DFT results

## Sr2PdSi3 (space group P6/mmm, no. 191)
r²SCAN results
lightness (L*): 68
a* value: -7
yellowness (b*): 3
CIELAB chroma: 8

## BaPd6Ga4 (space group P-6m2, no. 187)
r²SCAN results
lightness (L*): 78
a* value: 2
yellowness (b*): 1
CIELAB chroma: 2

## YMgPdZn (space group F-43m)
r²SCAN results
lightness (L*): 77
a* value: 9
yellowness (b*): 34
CIELAB chroma: 35

## MnRu3 (space group P63/mmc)
r²SCAN results
lightness (L*): 86
a* value: -1
yellowness (b*): -2
CIELAB chroma: 2

## Hf2TiPt9 (space group P4/mmm, no. 123)
r²SCAN results
lightness (L*): 81
a* value: 0.00
yellowness (b*): 0.00
CIELAB chroma: 0.00

## La2Rh2GeSi (space group P4mm)
r²SCAN results
lightness (L*): 74
a* value: 0.00
yellowness (b*): -4
CIELAB chroma: 4

## Y5HfSb6 (space group C2/m, no. 12)
r²SCAN+rVV10 results
lightness (L*): 71
a* value: -1
yellowness (b*): 2
CIELAB chroma: 2

## MnAuZn (space group P-62m, no. 189)
r²SCAN results
lightness (L*): 84
a* value: 1
yellowness (b*): 8
CIELAB chroma: 8

## Ba2AuGa7 (space group P4mm, no. 99)
r²SCAN results
lightness (L*): 80
a* value: 1
yellowness (b*): 0.00
CIELAB chroma: 1

## Hf6RhGa2 (space group P-62m)
r²SCAN results
lightness (L*): 76
a* value: -1
yellowness (b*): 0.00
CIELAB chroma: 1

## Pd14InGa (space group P4/mmm, no. 123)
r²SCAN results
lightness (L*): 85
a* value: 1
yellowness (b*): 5
CIELAB chroma: 5

## Ir2ZnIn (space group P4/mmm)
r²SCAN results
lightness (L*): 76
a* value: -2
yellowness (b*): 3
CIELAB chroma: 4

## Yb2Ge (space group Pnma)
r²SCAN results
lightness (L*): 74
a* value: 1
yellowness (b*): -2
CIELAB chroma: 2

## PdSc6S4 (space group Cmcm)
r²SCAN results
lightness (L*): 75
a* value: 2
yellowness (b*): 20
CIELAB chroma: 20

## Rb(O2)2 (space group Cmce)
r²SCAN results
lightness (L*): 13
a* value: 2
yellowness (b*): -6
CIELAB chroma: 6

## Sc6ZnGa5 (space group Cmmm)
r²SCAN results
lightness (L*): 80
a* value: 0.00
yellowness (b*): 3
CIELAB chroma: 3